First-principles data

Task: estimate the r²SCAN+rVV10 result for a surface Cu atom (bonded to 9 Cu, and to Sb of the adsorbate; level with the adsorbate-free surface's top heavy atom; one of 3 alike) beside reacted SbI3 (split into Sb (on Cu) and 3 × I (on Cu)) on clean Cu(111) surface (coverage 1.14 per nm²) (remark: other products may be lower).
Answer: shortest Cu–Cu bond 2.44 angstrom, longest Cu–Cu bond length 2.60 angstrom and d(Cu–Sb_ads) 2.50 angstrom